[r²SCAN ΔSCF on HSE06 geometries] atomistic model 3 of SiO2 on the (001) surface of silicon, Si atom (bonded to 3 Si at 2.35 to 2.50 Å; 2.1 Å from the defect's centre; 3.7 Å into the Si from the interface) at a Si vacancy (charge 0; 4.8 Å into the Si from the interface) in a stack (remark: atoms' shifts narrowly missed their lab check; one small model of the interface; the frozen core made Si's shifts 12% too large in test molecules): Si 2p binding energy shift with respect to the average in the interior of defect-free silicon = 0.15 eV
[PBEsol ΔSCF on r²SCAN geometries] diamond cubic Si (Fd-3m), Ga on Si's site next to interstitial Na, charge 0, atom: Si with 3 Si at 2.34 to 2.42 Å, 1 Ga at 2.47 Å and 1 Na at 2.76 Å, 2.5 Å from the defect (remark: such values missed their lab check; one k-point can split like atoms by about 0.3 eV; the frozen core may make Si's shifts 10 to 20% too large): binding-energy shift of the Si 2p photoemission peak from its position in the defect-free material = -0.28 eV
[HSE06 ΔSCF] SiO2 on (11-20) 4H-SiC, Si atom (bonded to 3 C at 1.88 to 1.97 Å and 1 Si at 2.44 Å; 1.9 Å from the defect's centre; 2.4 Å into the 4H-SiC from the interface) at a C vacancy (charge -2; 3.8 Å into the 4H-SiC from the interface) in a stack (remark: atoms' shifts narrowly missed their lab check; one small model of the interface; the frozen core made Si's shifts 12% too large in test molecules): change in the same atom's Si 2p binding energy on introducing the defect = -1.93 eV